DFT results

α-cristobalite SiO2(101) slab with single (Q3) silanols at a coverage of 4.9 nm⁻², C atom (in C4H11OSi; bonded to 3 H and Si; one of 2 alike) of the adsorbed product of the step O-H* + SiMe3(OEt) → O-SiMe2(OEt)* + CH4, θ = 0.61 nm⁻² by PBEsol ΔSCF on r²SCAN+rVV10 geometries (remark: not checked against measurements; the product may have lower forms) -> core-level C 1s binding-energy shift (relative to C bonded to 3 H and Si in gaseous SiMe3(OEt)) 0.30 eV
adsorbate-free Mo (110) facet, C atom (bonded to 3 H and C, and to Mo of the surface) of intact adsorbed acetylacetone (enol), θ = 0.89 nm⁻² by r²SCAN ΔSCF on r²SCAN+rVV10 geometries (remark: not checked against measurements) -> core-level C 1s binding-energy shift (relative to C bonded to 3 H and C in gaseous Hacac, 1.49 Å from its heavy neighbour, after adding the adsorbate-free surface's work function) -1.44 eV, initial-state part of the C 1s shift (relative to C bonded to 3 H and C in gaseous Hacac, 1.49 Å from its heavy neighbour, after adding the adsorbate-free surface's work function) 1.52 eV, final-state (screening) part of the C 1s shift (relative to C bonded to 3 H and C in gaseous Hacac, 1.49 Å from its heavy neighbour, after adding the adsorbate-free surface's work function) -2.96 eV
bare α-Al2O3(0001), C atom (in CH3; bonded to 3 H, and to Al of the surface) of reacted AlHMe2 (split into CH3Al (on O), H (on Al) and CH3 (on Al)), coverage 0.73 per nm² by HSE06 ΔSCF on r²SCAN+rVV10 geometries (remark: not checked against measurements; other products may be lower) -> core-level C 1s binding-energy shift (relative to C bonded to 3 H and Al in gaseous AlHMe2) -2.02 eV
O-covered Ir(111) (0.25 ML, fcc sites, 2×2), C atom (bonded to H, N and C; one of 2 alike) of intact adsorbed pyridine, θ = 0.98 nm⁻² by r²SCAN ΔSCF on r²SCAN+rVV10 geometries (remark: not checked against measurements; at best metastable, as a reacted form is lower) -> core-level C 1s binding-energy shift (relative to C bonded to H, N and C in gaseous pyridine, after adding the adsorbate-free surface's work function) -0.71 eV, initial-state part of the C 1s shift (relative to C bonded to H, N and C in gaseous pyridine, after adding the adsorbate-free surface's work function) 1.89 eV, final-state (screening) part of the C 1s shift (relative to C bonded to H, N and C in gaseous pyridine, after adding the adsorbate-free surface's work function) -2.60 eV